Simulation summary

Calculations on a Ga atom (bonded to 3 N at 1.98 to 2.01 Å; 0.0 Å from the defect's centre; 0.6 Å into the GaN from the interface at the Ga face (0001) of GaN) at a Ga dangling bond (backed by three N) (charge 0; spin moment 1 μB; 0.6 Å into the GaN from the interface at the Ga face (0001) of GaN) in a stack of GaN with SiO2 films on its polar faces with PBEsol ΔSCF on HSE06 geometries (remark: atoms' shifts narrowly missed their lab check; one small model of the interface) yield an initial-state part of the Ga 2p shift (relative to the same atom without the defect) of 0.33 eV and a final-state (screening) part of the Ga 2p shift (relative to the same atom without the defect) of -0.20 eV. With harmonic transition-state theory on optB88-vdW//rev-vdW-DF2, we obtain for the reaction CNH2* → CNH* + H* on Al-terminated Al3Ta(110) (remark: the same calculation in rev-vdW-DF2 missed its lab check on barriers; a lower minimum than the products' lies just after the saddle) a log10 of the backward rate constant in s⁻¹ (300 °C, per site at unit coverages) of 5.0. Calculations on solute Si atoms in titanium [P63/mmc] with RPBE on r2SCAN geometries (remark: the same calculation in r2SCAN missed its lab check) yield an equilibrium activation energy of diffusion as an interstitial, from its most stable site of 2.51 eV. Calculations on the reaction [Cu(C2H3N3)(H2O)2]⁺ ⇌ [Cu(C2H3N3)(OH)] + H2O + H⁺ in aqueous solution (ligand, in any protonation state: 1,2,4-triazole) with LC-ωPBE-D3(BJ)/SMD//B3LYP-D4 with no outer waters and a literature proton hydration energy (remark: the same calculation in ωB97M-V/SMD missed its lab check; the method's mean absolute error on like measurements is 4.1 log units) yield a pKa at 25 °C of 7.6.